DFT results

According to ωB97X-D3(BJ), gaseous WF5(OiPr)⁻ (doublet, anion of: pentafluoro(isopropoxo)tungsten) has a max. bond angle F-W-O of 174 degrees.
At the ωB97X-D3(BJ) level, gaseous WF5(OSiMe3)⁺ (doublet, cation of: pentafluoro(trimethylsiloxo)tungsten) shows a max. bond angle F-W-O of 176 degrees.